formula; space group; system; theory; remark; result; measured
monoclinic O8Sn3V2; C2; two-dimensional (2D) nanosheet, 2-layer-thick film; rev-vdW-DF2; -; cleavage energy 0.34 J/m²; -
monoclinic C3GeSi5Sn; Cm; -; MACE-MPA-0 (machine-learned potential); -; elastic Debye temperature 444.2 K; -
rock-salt titanium(III) nitride; -; (001) facet, 6.3 Å thick layer; rev-vdW-DF2; -; density of states within about 0.2 eV of the Fermi level 0.403 states/eV per atom; -
hexagonal moly disilicide; -; (0001) facet, 4.4 Å thick layer; r2SCAN; -; theoretical band gap 0.00 eV; -
orthorhombic ordered CuIn0.5Al1.5; Fmm2; (110) facet, 4.3 Å thick layer; PBEsol; -; work function 4.50 eV; -
orthorhombic CdGeO4Zn; Pmma; -; MACE-MPA-0+D3(BJ) (machine-learned potential); -; volume 12.0 Å³ per atom; -
Hf3Nb5N8; Pmm2; As substituting for N (site 2 of 4), 1 in 16; PBEsol; -; density of states within about 0.4 eV of the Fermi level 0.323 states/eV per atom; -
tetragonal Cu2LaSn2; P4/nmm; (100) facet, 6.8 Å thick layer; PBE; -; work function 3.95 eV; -
γ-aluminum trihydride; -; (010) facet, 11.0 Å thick layer; LDA; doubtful: it includes the strain energy of another functional's geometry; surface energy 0.58 J/m²; -
trigonal MoN4NbTi2; P-3m1; tungsten incorporated on the molybdenum sublattice (W_Mo), 1 out of 4; r2SCAN; -; "lattice constant a 2.887 Å; lattice constant c 11.19 Å; mean distance from the doped site to its 6 nearest neighbours 2.176 Å; change in volume per atom 0.066 %"; -
cubic rhenium ditelluride; Pa-3; -; PBEsol; -; "lattice constant a 6.497 Å; density 10.69 g/cm³; mean distance to the nearest neighbour 2.677 Å; shortest distance between two atoms 2.677 Å"; ReTe2 (orthorhombic, Pbca): density = 9.712 g/cm³ (calculated from lattice constants)
tetragonal BrClCs2I4Sn; I4mm; -; PBE; -; theoretical band gap 0.21 eV; -
hexagonal As2Ga3P; P63mc; (10-10) facet, 3.4 Å thick layer; PBE+D3; doubtful: it includes the strain energy of another functional's geometry; surface energy 0.64 J/m²; -
trigonal N4Nb3Ru; P3m1; tin incorporated on the niobium sublattice (Sn_Nb) (site 1 of 3), 8.33% Sn-doped, under -0.75% (0001) epitaxial strain; PBEsol; -; "lattice constant a 3.082 Å; lattice constant c 10.58 Å; mean distance from the doped site to its 6 nearest neighbours 2.506 Å; change in volume per atom 4.455 %"; -
monoclinic GeMg2O10SiSn2; Cm; -; PBE; doubtful: the cell and its end members may not have kept one structure; energy of mixing from MgSnGeO5 and MgSnSiO5 in the Amm2 structure 1.211 meV/atom; -
Nb4CN; P21/m; Hf substituting for Nb (next to 3 C), 6.25% Hf; r2SCAN; -; density of states within about 0.4 eV of the Fermi level 0.405 states/eV per atom; -